{"compound": "pair of neutral Be and Ar atoms in vacuum", "system": "lowest electronic state found", "method": "scalar-relativistic r²SCAN", "energy of the HOMO with the atoms 3.5 Å apart [eV]": -5.67}
{"compound": "an isolated pair of neutral K and Ni atoms", "system": "lowest electronic state found", "method": "scalar-relativistic r²SCAN", "energy of the HOMO with the atoms 1.1 Å apart [eV]": -3.40, "energy of the HOMO with the atoms 1.2 Å apart [eV]": -3.30, "energy of the HOMO with the atoms 1.3 Å apart [eV]": -3.21, "energy of the HOMO with the atoms 1.4 Å apart [eV]": -3.16, "energy of the HOMO with the atoms 1.5 Å apart [eV]": -3.14, "energy of the HOMO with the atoms 1.6 Å apart [eV]": -3.17}
{"compound": "pair of neutral Na and Zr atoms in vacuum", "system": "lowest electronic state found", "method": "scalar-relativistic r²SCAN", "energy of the HOMO with the atoms 1.1 Å apart [eV]": -3.02, "energy of the HOMO with the atoms 1.2 Å apart [eV]": -3.00, "energy of the HOMO with the atoms 1.3 Å apart [eV]": -3.38, "energy of the HOMO with the atoms 1.4 Å apart [eV]": -3.45, "energy of the HOMO with the atoms 1.5 Å apart [eV]": -3.62, "energy of the HOMO with the atoms 1.6 Å apart [eV]": -3.58}
{"compound": "an isolated pair of neutral Si and Zr atoms", "system": "lowest electronic state found", "method": "scalar-relativistic r²SCAN", "energy of the HOMO with the atoms 0.2 Å apart [eV]": -2.73, "energy of the HOMO with the atoms 0.25 Å apart [eV]": -5.93, "energy of the HOMO with the atoms 0.3 Å apart [eV]": -5.18, "energy of the HOMO with the atoms 0.35 Å apart [eV]": -4.52, "energy of the HOMO with the atoms 0.4 Å apart [eV]": -3.96, "energy of the HOMO with the atoms 0.45 Å apart [eV]": -3.32}
{"compound": "an isolated pair of neutral Ar and Hf atoms", "system": "lowest electronic state found", "method": "scalar-relativistic r²SCAN", "energy of the HOMO with the atoms 1.3 Å apart [eV]": -3.19, "energy of the HOMO with the atoms 1.4 Å apart [eV]": -2.88, "energy of the HOMO with the atoms 1.5 Å apart [eV]": -2.74, "energy of the HOMO with the atoms 1.6 Å apart [eV]": -2.87, "energy of the HOMO with the atoms 1.8 Å apart [eV]": -2.92, "energy of the HOMO with the atoms 2 Å apart [eV]": -3.01}
{"compound": "pair of neutral Sr and Pb atoms in vacuum", "system": "lowest electronic state found", "method": "scalar-relativistic r²SCAN", "energy of the HOMO with the atoms 1.4 Å apart [eV]": -3.57, "energy of the HOMO with the atoms 1.5 Å apart [eV]": -3.45, "energy of the HOMO with the atoms 1.6 Å apart [eV]": -3.34, "energy of the HOMO with the atoms 1.8 Å apart [eV]": -3.16, "energy of the HOMO with the atoms 2 Å apart [eV]": -2.99, "energy of the HOMO with the atoms 2.2 Å apart [eV]": -3.42}
{"compound": "pair of neutral Ar and Pd atoms in vacuum", "system": "lowest electronic state found", "method": "scalar-relativistic r²SCAN", "energy of the HOMO with the atoms 0.6 Å apart [eV]": -3.37, "energy of the HOMO with the atoms 0.7 Å apart [eV]": -3.70, "energy of the HOMO with the atoms 0.8 Å apart [eV]": -5.19, "energy of the HOMO with the atoms 0.9 Å apart [eV]": -5.89, "energy of the HOMO with the atoms 1 Å apart [eV]": -6.29, "energy of the HOMO with the atoms 1.1 Å apart [eV]": -6.48}
{"compound": "an isolated pair of neutral I and Xe atoms", "system": "lowest electronic state found", "method": "scalar-relativistic r²SCAN", "energy of the HOMO with the atoms 2.4 Å apart [eV]": -4.37, "energy of the HOMO with the atoms 2.6 Å apart [eV]": -5.29, "energy of the HOMO with the atoms 2.8 Å apart [eV]": -6.05, "energy of the HOMO with the atoms 3 Å apart [eV]": -6.53, "energy of the HOMO with the atoms 3.25 Å apart [eV]": -6.63, "energy of the HOMO with the atoms 3.5 Å apart [eV]": -6.74}
{"compound": "pair of neutral F and Sn atoms in vacuum", "system": "lowest electronic state found", "method": "scalar-relativistic r²SCAN", "energy of the HOMO with the atoms 0.2 Å apart [eV]": -6.27, "energy of the HOMO with the atoms 0.25 Å apart [eV]": -6.12, "energy of the HOMO with the atoms 0.3 Å apart [eV]": -5.83, "energy of the HOMO with the atoms 0.35 Å apart [eV]": -5.11, "energy of the HOMO with the atoms 0.4 Å apart [eV]": -4.53, "energy of the HOMO with the atoms 0.45 Å apart [eV]": -4.68}
{"compound": "an isolated pair of neutral Cd and Os atoms", "system": "lowest electronic state found", "method": "scalar-relativistic r²SCAN", "energy of the HOMO with the atoms 1.5 Å apart [eV]": -4.43, "energy of the HOMO with the atoms 1.6 Å apart [eV]": -4.58, "energy of the HOMO with the atoms 1.8 Å apart [eV]": -3.87, "energy of the HOMO with the atoms 2 Å apart [eV]": -4.30, "energy of the HOMO with the atoms 2.2 Å apart [eV]": -4.48, "energy of the HOMO with the atoms 2.4 Å apart [eV]": -4.58}
{"compound": "pair of neutral Li and K atoms in vacuum", "system": "lowest electronic state found", "method": "scalar-relativistic r²SCAN", "energy of the HOMO with the atoms 0.6 Å apart [eV]": -2.72, "energy of the HOMO with the atoms 0.7 Å apart [eV]": -3.81, "energy of the HOMO with the atoms 0.8 Å apart [eV]": -3.80, "energy of the HOMO with the atoms 0.9 Å apart [eV]": -3.70, "energy of the HOMO with the atoms 1 Å apart [eV]": -3.59, "energy of the HOMO with the atoms 1.1 Å apart [eV]": -3.51}
{"compound": "an isolated pair of neutral N and W atoms", "system": "lowest electronic state found", "method": "scalar-relativistic r²SCAN", "energy of the HOMO with the atoms 0.2 Å apart [eV]": -3.13, "energy of the HOMO with the atoms 0.25 Å apart [eV]": -3.12, "energy of the HOMO with the atoms 0.3 Å apart [eV]": -3.14, "energy of the HOMO with the atoms 0.35 Å apart [eV]": -3.33, "energy of the HOMO with the atoms 0.4 Å apart [eV]": -3.62, "energy of the HOMO with the atoms 0.45 Å apart [eV]": -3.78}